P on S's site in wurtzite CdS in P63mc was studied in r2SCAN+rVV10, where its d_min(P–S), q = +3 equals 2.17 Å, its displacement of P from the lattice site in charge state +3 equals 2.22 Å, its d_min(P–Cd), q = 0 equals 2.49 Å and its displacement of P from the lattice site in charge state 0 equals 0.07 Å. Within DFT-r2SCAN, Hf0.5Zr0.5O2:Gd (Pca2₁, 6.25% cation-site substitution, 1.56% of O sites vacant for charge balance) (epitaxially strained to the (111) plane of the polar phase at -3% biaxial strain, in its own lowest-energy orientation, single Hf15Zr15Gd2O63 SQS) (remark: not checked against measurements) is found to have a shortest lattice parameter of the pseudocubic cell of 5.037 Å, a middle pseudocubic lattice parameter of 5.074 Å and a long-axis lattice parameter of the pseudocubic cell of 5.211 Å.